strontium calcium titanium oxide (SrCaTi2O6) (P4/mmm, tetragonal); LDA; E_form: -3.53 eV atom⁻¹